Calculated properties

Crystal	Case	Theory	Remark	Result
amorphous ternary oxide containing gallium and zinc in a mole ratio of 1 to 1	O atom (neighbours Ga at 1.85 Å (which has 4 O), Zn at 1.87 Å (4 O), Zn at 1.94 Å (4 O); 2.51 Å from the defect) at interstitial H (charge 0; as H on metal; nearest metals Zn at 1.8 Å, Zn at 1.9 Å, Zn at 3.0 Å, Ga at 3.2 Å and Zn at 3.3 Å)	r²SCAN	a learned potential made the glass; the structure isn't a minimum in HSE06; this form is never the stable one in HSE06	spin-up minus spin-down s-electron count in the atomic PAW sphere 0.004 electrons; p-orbital spin population in the atom's PAW sphere 0.102 electrons
amorphous ternary oxide containing indium and zinc in a mole ratio of 5 to 1	O atom (neighbours Zn at 1.98 Å (which has 4 O), In at 2.11 Å (4 O), In at 2.19 Å (4 O), In at 2.31 Å (6 O); 2.42 Å from the defect) at an O vacancy (charge +1; the missing O was bonded to 3 In; nearest metals In at 2.0 Å, In at 2.0 Å, In at 2.3 Å, Zn at 3.4 Å and Zn at 3.5 Å)	HSE06 on r²SCAN geometries	a learned potential made the glass; it may ionize in a larger cell; this form is never the stable one in HSE06	spin-up minus spin-down s-electron count in the atomic PAW sphere 0.013 electrons; p-orbital spin population in the atom's PAW sphere 0.061 electrons
amorphous InGaZnO4	In atom (neighbours O at 2.11, 2.14, 2.15, 2.15, 2.18 and 2.34 Å; nearest metal Ga at 3.07 Å; 4.5 Å from the defect) at interstitial H (charge 0; as H on metal; nearest metals Zn at 1.7 Å, In at 2.1 Å, In at 2.7 Å, In at 3.1 Å and Ga at 3.3 Å)	HSE06 on r²SCAN geometries	a learned potential made the glass; the structure isn't a minimum in HSE06; this form is never the stable one in HSE06	spin-up minus spin-down s-electron count in the atomic PAW sphere -0.002 electrons; p-orbital spin population in the atom's PAW sphere 0.002 electrons; d spin density integrated over the atom's PAW sphere 0.004 electrons
amorphous ternary oxide containing gallium and zinc in a mole ratio of 1 to 5	O atom (neighbours Zn at 1.83 Å (which has 3 O), Zn at 1.89 Å (4 O), Zn at 1.94 Å (4 O), Zn at 2.25 Å (5 O); 2.66 Å from the defect) at interstitial H (charge 0; as H on metal; nearest metals Zn at 1.7 Å, Zn at 1.8 Å, Zn at 3.0 Å, Zn at 3.1 Å and Zn at 3.3 Å)	HSE06 on r²SCAN geometries	a learned potential made the glass; this form is never the stable one in HSE06	spin-up minus spin-down s-electron count in the atomic PAW sphere 0.003 electrons; p-orbital spin population in the atom's PAW sphere 0.147 electrons
a-InGaZnO (In:Ga:Zn = 1:3:6)	Zn atom (neighbours O at 1.92, 1.96, 1.97 and 1.98 Å; nearest metal Zn at 2.97 Å; 4.26 Å from the defect) at interstitial H (charge 0; as H on metal; nearest metals Ga at 1.8 Å, Ga at 2.5 Å, Zn at 2.7 Å, Zn at 3.1 Å and Zn at 3.3 Å)	LAK on r²SCAN geometries	a learned potential made the glass; this form is never the stable one in HSE06	spin-up minus spin-down s-electron count in the atomic PAW sphere -0.002 electrons; p-orbital spin population in the atom's PAW sphere 0.004 electrons; d spin density integrated over the atom's PAW sphere 0.022 electrons
amorphous In-Ga-Zn oxide (In:Ga:Zn = 1:4:1)	O atom (neighbours Ga at 1.84 Å (which has 5 O), Ga at 2.09 Å (4 O), Ga at 2.21 Å (6 O), In at 2.27 Å (5 O); 2.27 Å from the defect) at an O vacancy (charge +1; the missing O was bonded to 3 Ga; nearest metals Ga at 1.8 Å, Ga at 2.0 Å, Ga at 2.2 Å, Ga at 3.1 Å and Zn at 3.1 Å)	HSE06 on r²SCAN geometries	a learned potential made the glass; it may ionize in a larger cell; this form is never the stable one in HSE06	spin-up minus spin-down s-electron count in the atomic PAW sphere 0.011 electrons; p-orbital spin population in the atom's PAW sphere 0.057 electrons
amorphous ternary oxide containing gallium and zinc in a mole ratio of 5 to 1	Ga atom (neighbours O at 1.87, 1.94, 2.02 and 2.04 Å; H at 1.68 Å; nearest metal Ga at 3.02 Å; 1.68 Å from the defect) at an O vacancy holding one H (charge 0; as H on metal; the missing O was bonded to 3 Ga; nearest metals Ga at 1.5 Å, Ga at 1.8 Å, Ga at 2.1 Å, Ga at 3.2 Å and Ga at 3.7 Å)	r²SCAN	a learned potential made the glass; this form is never the stable one in HSE06	spin-up minus spin-down s-electron count in the atomic PAW sphere 0.022 electrons; p-orbital spin population in the atom's PAW sphere 0.035 electrons; d spin density integrated over the atom's PAW sphere 0.008 electrons
a-InGaZnO (In:Ga:Zn = 1:3:2)	Ga atom (neighbours O at 1.84, 1.86 and 1.86 Å; nearest metal Ga at 2.85 Å; 1.84 Å from the defect) with the most spin in its sphere at an O vacancy holding one H (charge 0; as H on metal; the missing O was bonded to 3 Ga; nearest metals Ga at 1.8 Å, Ga at 1.8 Å, Ga at 2.0 Å, Ga at 3.5 Å and Zn at 3.5 Å)	HSE06 on r²SCAN geometries	a learned potential made the glass; it may ionize in a larger cell; this form is never the stable one in HSE06	spin-up minus spin-down s-electron count in the atomic PAW sphere 0.080 electrons; p-orbital spin population in the atom's PAW sphere 0.085 electrons; d spin density integrated over the atom's PAW sphere 0.010 electrons
amorphous-phase In2O3	O atom (neighbours In at 2.04 Å (which has 4 O), In at 2.22 Å (6 O), In at 2.29 Å (6 O), In at 2.42 Å (6 O); 3.42 Å from the defect) at an O vacancy (charge +1; the missing O was bonded to 4 In; nearest metals In at 2.0 Å, In at 2.2 Å, In at 2.3 Å, In at 2.7 Å and In at 3.4 Å)	r²SCAN	a learned potential made the glass; it may ionize in a larger cell; this form is never the stable one in HSE06	spin-up minus spin-down s-electron count in the atomic PAW sphere 0.002 electrons; p-orbital spin population in the atom's PAW sphere 0.034 electrons
amorphous ternary oxide containing indium and zinc in a mole ratio of 1 to 3	In atom (neighbours O at 2.09, 2.14, 2.20, 2.21 and 2.41 Å; nearest metal Zn at 3.12 Å; 2.09 Å from the defect) at an O vacancy (charge +1; the missing O was bonded to 2 In and 2 Zn; nearest metals Zn at 1.8 Å, In at 2.1 Å, Zn at 2.2 Å, In at 2.9 Å and Zn at 3.0 Å)	HSE06 on r²SCAN geometries	a learned potential made the glass; it may ionize in a larger cell; this form is never the stable one in HSE06	spin-up minus spin-down s-electron count in the atomic PAW sphere 0.047 electrons; p-orbital spin population in the atom's PAW sphere 0.032 electrons; d spin density integrated over the atom's PAW sphere 0.009 electrons
a-InGaZnO (In:Ga:Zn = 2:1:2)	O atom (neighbours Ga at 1.89 Å (which has 4 O), Zn at 1.97 Å (3 O), In at 2.24 Å (6 O), In at 2.50 Å (6 O); 3.17 Å from the defect) at an O vacancy (charge +1; the missing O was bonded to 2 In, 1 Ga and 1 Zn; nearest metals Zn at 1.9 Å, In at 2.2 Å, Ga at 2.4 Å, In at 2.6 Å and Zn at 3.1 Å)	r²SCAN	a learned potential made the glass; it may ionize in a larger cell; this form is never the stable one in HSE06	spin-up minus spin-down s-electron count in the atomic PAW sphere 0.007 electrons; p-orbital spin population in the atom's PAW sphere 0.026 electrons
amorphous ternary oxide containing indium and gallium in a mole ratio of 1 to 5	Ga atom (neighbours O at 1.88, 1.94, 1.95 and 2.31 Å; nearest metal In at 2.93 Å; 1.95 Å from the defect) with the most spin in its sphere at an O vacancy holding one H (charge 0; as H on metal; the missing O was bonded to 1 In and 2 Ga; nearest metals Ga at 1.9 Å, In at 2.1 Å, Ga at 2.1 Å, Ga at 3.1 Å and Ga at 3.6 Å)	LAK on r²SCAN geometries	a learned potential made the glass; this form is never the stable one in HSE06	spin-up minus spin-down s-electron count in the atomic PAW sphere 0.118 electrons; p-orbital spin population in the atom's PAW sphere 0.089 electrons; d spin density integrated over the atom's PAW sphere 0.007 electrons